Simulation summary

At the r2SCAN+U with the gap of VASP's G0W0@r2SCAN, with independent particles level, triclinic copper metavanadate in P1̄, no. 2 (gap: G0W0, wavelength: 193, period: 100, width: 30, height: 150) shows a Re(ñ) of the film at 193 nm of 2.14 and an extinction coefficient k of the film at 193 nm of 1.67.

According to r2SCAN, with independent particles, hexagonal TlScS₂ in P6₃/mmc, no. 194 (gap: own, wavelength: 193, period: 100, width: 30, height: 150) has a Re(ñ) of the film at 193 nm of 1.27 and an extinction coefficient k of the film at 193 nm of 2.08.

At the r2SCAN, with independent particles level, Sc3IrAl3Si2 in P-62m (gap: HSE06, wavelength: 193, period: 100, width: 30, height: 150) shows a Re(ñ) of the film at 193 nm of 1.67 and an extinction coefficient k of the film at 193 nm of 2.39.

At the r2SCAN, with independent particles level, orthorhombic YRh₃As₂ in Pmmn, no. 59 (gap: HSE06, wavelength: 193, period: 100, width: 30, height: 150) shows a Re(ñ) of the film at 193 nm of 1.84 and an extinction coefficient k of the film at 193 nm of 1.72.

At the r2SCAN, with independent particles level, A15 V₃Ge (gap: HSE06, wavelength: 193, period: 100, width: 30, height: 150) shows a Re(ñ) of the film at 193 nm of 1.81 and an extinction coefficient k of the film at 193 nm of 2.14.

According to r2SCAN+rVV10 with the gap of G0W0@r2SCAN, with independent particles, monoclinic Sc₂GeO₅ in C2/c, no. 15 (gap: G0W0, wavelength: 193, period: 100, width: 30, height: 150) has a Re(ñ) of the film at 193 nm of 2.11 and an extinction coefficient k of the film at 193 nm of 0.00.

According to r2SCAN, with independent particles, rhombohedral Ti₆VO₁₂ in R3̄, no. 148 (gap: HSE06, wavelength: 193, period: 80, width: 24, height: 150) has a Re(ñ) of the film at 193 nm of 2.61 and an extinction coefficient k of the film at 193 nm of 1.44.